DFT results

[a search for surface states (r2SCAN)] stannite-type CuZn2GaS4 (remark: may differ on a face or cut of like energy): calculated intrusion of empty surface bands into the bulk gap = 0.00 eV, calculated extent of occupied surface states into the band gap = 0.00 eV, calculated portion of the bandgap spanned by surface states = 0.00 eV
[a search for surface states (r2SCAN)] rock-salt CaO (space group Fm-3m): calculated intrusion of empty surface bands into the bulk gap = 0.57 eV, calculated extent of occupied surface states into the band gap = 0.13 eV, calculated portion of the bandgap spanned by surface states = 0.70 eV
[a search for surface states (r2SCAN)] ordered CuIn0.5Al0.5S2 (space group I-4) (remark: may differ on a face or cut of like energy): calculated intrusion of empty surface bands into the bulk gap = 0.00 eV, calculated extent of occupied surface states into the band gap = 0.00 eV, calculated portion of the bandgap spanned by surface states = 0.00 eV
[a search for surface states (r2SCAN)] Ga2GeTe (space group I-42d): calculated intrusion of empty surface bands into the bulk gap = 0.00 eV, calculated extent of occupied surface states into the band gap = 0.00 eV, calculated portion of the bandgap spanned by surface states = 0.00 eV